| formula | space group | system | functional | remark | result |
|---|---|---|---|---|---|
| hexagonal ScNi6AsP3 | P-6, #174 | constrained to the ScRh6AsP3 lattice | DFT (LDA) | - | D(E) averaged from about 0.4 eV below to about 0.4 eV above EF 0.706 states/eV per atom |
| orthorhombic FeBi | Cmcm, #63 | - | DFT-PBE | not the ground state; doubtful: the average over energy may be far from the value at the Fermi level itself, and can even change the other way | D(E) averaged from about 0.4 eV below to about 0.4 eV above EF 1.232 states/eV per atom |
| Ti3P-type Ta3Si | - | uniaxial [001] strain of +1.6% | DFT-PBEsol | - | D(E) averaged from about 0.4 eV below to about 0.4 eV above EF 0.579 states/eV per atom; E_strain 3.013 meV per atom; longitudinal stress in uniaxial tension (+) or compression (−) 3.732 GPa |
| monoclinic Hf2CN | Pm, #6 | - | optB88-vdW | - | D(E) averaged from about 0.4 eV below to about 0.4 eV above EF 0.218 states/eV per atom |
| Mn3NiN | P-4m2 | +2.4% biaxial strain in the (001) plane | AM05 | - | D(E) averaged from about 0.4 eV below to about 0.4 eV above EF 0.896 states/eV per atom; largest atomic spin magnetic moment 2.530 μ_B |
| MgNiFe4O8 | R3m | +1.12% shear strain between [11-20] and [0001] | DFT-PBE | doubtful | D(E) averaged from about 0.4 eV below to about 0.4 eV above EF 0.456 states/eV per atom; E_strain 0.207 meV per atom |
| ZrSi | Pnma | on the lattice of TiSi | DFT-PBEsol | - | D(E) averaged from about 0.4 eV below to about 0.4 eV above EF 0.243 states/eV per atom |
| tetragonal CoAgCuAl | I-4m2, #119 | ε_biax = +2% in the (001) plane, all other strains zero | DFT-PBEsol | - | D(E) averaged from about 0.4 eV below to about 0.4 eV above EF 0.900 states/eV per atom; largest atomic spin magnetic moment 1.084 μ_B; E_strain 9.364 meV per atom; mean biaxial stress (tension positive) 5.539 GPa |
| tetragonal Pt2NiCu9 | P4/mmm, #123 | biaxially strained by -2% in the (110) plane | PW91 | doubtful | D(E) averaged from about 0.4 eV below to about 0.4 eV above EF 0.448 states/eV per atom |
| CaTiCo10 | P6/mmm | - | DFT-PBEsol | doubtful | D(E) averaged from about 0.4 eV below to about 0.4 eV above EF 1.388 states/eV per atom; spin polarization near the Fermi level -64.68 %; largest atomic spin magnetic moment 1.630 μ_B |
| tetragonal Co2Pt3Si10 | I4/mmm, #139 | at 1.5 GPa | DFT-PBEsol | - | D(E) averaged from about 0.4 eV below to about 0.4 eV above EF 0.179 states/eV per atom |
| trigonal Sr3Nb2HfO9 | P-3m1, #164 | - | WC | - | D(E) averaged from about 0.4 eV below to about 0.4 eV above EF 0.226 states/eV per atom |